| formula | system | functional | remark | Δz of the departing fragment at 104.8 fs [Å] | Δz of the departing fragment at 125.8 fs [Å] | Δz of the departing fragment at 149.8 fs [Å] | Δz of the departing fragment at 173.54 fs [Å] |
|---|---|---|---|---|---|---|---|
| reconstructed a-Al2O3 surface with OH, further modified with 7.2 HF per nm² | recoil ejection of AlF2 from the surface, single trajectory, 11.28 eV kick to the whole AlF2 group along the outward normal (1 Al-O and 2 Al-F surface bonds, Al 1.99 Å below the topmost atom), 1.11 nm² cell at 0 K, fragment taken as the kicked atoms with the ligands they carried, less any lost on the way | r2SCAN molecular dynamics | may be off, as the trajectory didn't conserve energy well; a learned potential made the glass | 3.52 | 4.01 | 4.53 | 5.01 |